We ran TM on Cr₂MoC in Cmcm, no. 63 (-1.5% strain applied along the [100] axis) and found that its density of states within about 0.2 eV of the Fermi level is 0.737 states/eV per atom. When A15 V3Sn in Pm-3n (-1% biaxial strain in the (111) plane) is calculated with HSE06, the density of states within about 0.2 eV of the Fermi level is 0.811 states/eV per atom, the energy relative to the unstrained cell is 0.276 meV/atom and the mean in-plane stress, positive in tension is -0.776 GPa. When IrRb₂Br₅ in P4/mmm, no. 123 is calculated with LDA, the density of states within about 0.2 eV of the Fermi level is 0.591 states/eV per atom. When titanium monosilicide in Cmmm, no. 65 (+1% strain applied along the [001] axis) is calculated with GW (G0W0@PBE), the density of states within about 0.2 eV of the Fermi level is 0.524 states/eV per atom and the mean Fermi velocity is 4.736 10⁵ m/s. We ran PBEsol+D3(BJ) on Zn6NAsBi2 in Fm-3m and found that its density of states within about 0.2 eV of the Fermi level is 0.459 states/eV per atom. We ran PBEsol on IrCr₅ in P4/mmm, no. 123 ((001) plane strained biaxially by +3%) (remark: doubtful) and found that its density of states within about 0.2 eV of the Fermi level is 0.966 states/eV per atom, its spin polarisation near the Fermi level is 20.29 %, its largest spin moment on one atom is 1.055 μB, its magnetocrystalline anisotropy (positive for an easy axis) is -0.178 meV/atom, its magnetocrystalline anisotropy per volume (positive for an easy axis) is -2.358 MJ/m³ and its orbital moment of the most magnetic element is 0.004 μB. When D019 Co₃W in P6₃/mmc, no. 194 (FM ordering) is calculated with LDA (VWN) (remark: doubtful: the smearing may have much effect on the result), the density of states within about 0.2 eV of the Fermi level is 1.010 states/eV per atom and the largest spin moment on one atom is 0.000 μB. We ran LDA on SnMn₈ in I4/mmm, no. 139 and found that its density of states within about 0.2 eV of the Fermi level is 1.174 states/eV per atom. When Al₃Cu₂ in P-3m1, no. 164 ((10-10) plane strained biaxially by -0.8%) is calculated with PBEsol, the density of states within about 0.2 eV of the Fermi level is 0.257 states/eV per atom, the energy relative to the unstrained cell is 1.127 meV/atom and the mean in-plane stress, positive in tension is -1.583 GPa. When LuAgSi in P-62m (+1.12% shear strain between [1-100] and [11-20]) is calculated with PBEsol, the density of states within about 0.2 eV of the Fermi level is 0.154 states/eV per atom, the energy relative to the unstrained cell is 0.457 meV/atom and the shear stress is 0.712 GPa. When Al₂NiPt₂Ru₃ in P4/mmm, no. 123 (shear strain of +3.6% between the [001] and [110] directions) is calculated with LAK, the density of states within about 0.2 eV of the Fermi level is 0.929 states/eV per atom. When Hf₄CN in I-4m2, no. 119 (in the unit cell of Ti₄CN) is calculated with r2SCAN, the density of states within about 0.2 eV of the Fermi level is 0.340 states/eV per atom. We ran rev-vdW-DF2+SOC on Ni₃Pt₂ in I4/mmm, no. 139 and found that its density of states within about 0.2 eV of the Fermi level is 1.614 states/eV per atom, its largest spin moment on one atom is 0.611 μB and its largest orbital moment on one atom, in size is 0.051 μB. We ran LDA on TaZrTiSe₆ in P3m1, no. 156 ((0001) plane strained biaxially by +3%) and found that its density of states within about 0.2 eV of the Fermi level is 0.474 states/eV per atom. When Co₂V in Fd-3m, no. 227 is calculated with PBEsol+SOC, the density of states within about 0.2 eV of the Fermi level is 1.937 states/eV per atom. We ran MGGAC on ZnGaMn₄ in Cmmm, no. 65 and found that its density of states within about 0.2 eV of the Fermi level is 0.988 states/eV per atom.